| formula | symmetry | case | theory | remark | defect formation energy [eV] |
|---|---|---|---|---|---|
| Ta2W3S9Se | R3m | neutral S vacancy (site 5 of 9), 45-atom cell, from the pure elements | HSE | doubtful: it includes the strain energy of another functional's geometry | 2.57 |
| Zr₄AlC₂Sb | P6̄m2 | neutral Zr antisite on the Sb site, 32-atom cell, from the pure elements | HSE | doubtful: it includes the strain energy of another functional's geometry | 2.11 |
| BaAg₂SiSe₂Te₂ | C2 | neutral Si antisite on the Te site, 32-atom cell, from the pure elements | PET-OMAD-S (machine-learned potential) | - | 1.88 |
| TiMo₃C₂N₂ | P3m1 | neutral Mo monovacancy (site 3 of 3), 32-atom cell, from the pure elements | r²SCAN | doubtful | 3.30 |
| MgRh3B | Amm2 | neutral Mg vacancy, 30-atom cell, from the pure elements | r2SCAN+SOC | doubtful: it includes the strain energy of another functional's geometry | 2.31 |
| ReCl₂Br₂ | Immm | neutral Br self-interstitial, 30-atom cell, from the pure elements | r2SCAN+rVV10 | doubtful: it includes the strain energy of another functional's geometry | 2.07 |
| Ga₅Al₂PAs₆ | I4̄m2 | neutral P self-interstitial, 28-atom cell, from the pure elements | r²SCAN | - | 3.13 |
| Sn4SeTe3 | P2/c | neutral Te-on-Se antisite, 32-atom cell, from the pure elements | HSE | doubtful: it includes the strain energy of another functional's geometry | 0.07 |
| LaRhGa intermetallic | P4/nmm | neutral Rh antisite on the La site, 24-atom cell, from the pure elements | r2SCAN+D3(BJ)-ATM | - | 2.46 |
| titanium oxide (Ti₅O) | C2/c | neutral Ti monovacancy (site 2 of 3), 36-atom cell, Ti-rich | r²SCAN | - | 2.75 |
| Mg14GaSn | P-6m2 | neutral Sn-on-Mg antisite (next to 1 Ga, 10 Mg and 1 Sn), 32-atom cell, from the pure elements | SCAN | doubtful: it includes the strain energy of another functional's geometry | -0.29 |
| francium manganese bromide (FrMnBr₃) | P6₃/mmc | neutral Br monovacancy, 30-atom cell, from the pure elements | HSE | not the ground state; doubtful: it includes the strain energy of another functional's geometry | 3.90 |
| barium mercury antimonide (Ba₂HgSb₂) | Cmc2₁ | neutral Hg monovacancy, 30-atom cell, from the pure elements | SG4 | doubtful: it includes the strain energy of another functional's geometry | 1.80 |
| Pb7S4Se3 | C2/m | neutral Se-on-Pb antisite (site 4 of 4), 42-atom cell, from the pure elements | r2SCAN+rVV10 | - | 2.58 |
| Sc2BiSbTe6 | Cm | neutral Sc vacancy (site 1 of 2), 30-atom cell, from the pure elements | r2SCAN+D3(BJ) | - | 5.51 |
| Pt₂Cu₃Al₂ intermetallic | R3m | neutral Al monovacancy (next to 6 Al and 6 Cu), 28-atom cell, from the pure elements | GGA-PBEsol | - | 1.36 |
| Rh₆BSn₄ | P6₃/mmc | neutral Sn monovacancy (site 1 of 3), 44-atom cell, from the pure elements | HSE | doubtful: it includes the strain energy of another functional's geometry | 4.11 |
| mercury zinc sulfide (HgZn₇S₈) | P3m1 | neutral Zn monovacancy (site 2 of 7), 48-atom cell, from the pure elements | PET-OMAD-S+D3(BJ) (machine-learned potential) | - | 3.61 |
| lead cadmium tin telluride (Pb₃CdSn₃Te₇) | P1 | neutral Sn monovacancy (site 2 of 3), 28-atom cell, from the pure elements | GGA-PBEsol | - | 1.25 |
| Si5C | Cmc21 | neutral F interstitial, 60-atom cell, C-rich | HSE | doubtful: it includes the strain energy of another functional's geometry | -2.95 |
| Ru7CoAl8 | Cmmm | neutral Al vacancy (next to 8 Ru), 32-atom cell, from the pure elements | HSE | doubtful: it includes the strain energy of another functional's geometry | 5.54 |
| HfZrV₄ intermetallic | F4̄3m | neutral Zr monovacancy, 24-atom cell, from the pure elements | MS-B86bl | doubtful: it includes the strain energy of another functional's geometry | 3.80 |
| Sn5Ge3Si6 | P1 | neutral Sn-on-Si antisite (next to 2 Ge, 1 Si and 1 Sn), 28-atom cell, from the pure elements | PET-MAD-S 1.6 (machine-learned potential) | - | -0.02 |
| BaSrGeO₄ | P2₁/m | neutral Ba self-interstitial, 28-atom cell, from the pure elements | PBEsol+D3 | doubtful: it includes the strain energy of another functional's geometry | 0.02 |
| tungsten molybdenum selenide (WMo₃Se₈) | Imm2 | neutral Se monovacancy (site 2 of 4), 24-atom cell, from the pure elements | BEEF-vdW | doubtful: it includes the strain energy of another functional's geometry | 2.67 |
| Pd2Ni2AgIn5 | P3m1 | neutral In vacancy (site 5 of 5), 30-atom cell, from the pure elements | BEEF-vdW | - | 1.88 |
| Zr₄GaPN₂ | P6̄m2 | neutral P self-interstitial, 32-atom cell, from the pure elements | PET-OMAD-S (machine-learned potential) | - | -1.08 |
| Mg₃YCu₈ intermetallic | Cm | neutral Cu monovacancy (site 4 of 4), 36-atom cell, from the pure elements | PET-OMAD-S (machine-learned potential) | - | 1.29 |
| Nb₃VRu₄ intermetallic | P4/mmm | neutral vanadium monovacancy, 32-atom cell, from the pure elements | r²SCAN | - | 2.32 |
| scandium silver germanide (Sc₃Ag₄Ge₂) | P31m | neutral Ag self-interstitial, 27-atom cell, from the pure elements | r²SCAN | - | 2.60 |
| In₂Ga₂SeTe₃ | P3m1 | neutral Te monovacancy (site 1 of 3), 32-atom cell, from the pure elements | DFT-LDA | doubtful: it includes the strain energy of another functional's geometry | 2.23 |
| NbRu₅NiAl₅ intermetallic | I4̄m2 | neutral N interstitial defect, 24-atom cell, from the pure elements | vdW-DF-cx | doubtful: it includes the strain energy of another functional's geometry | 1.05 |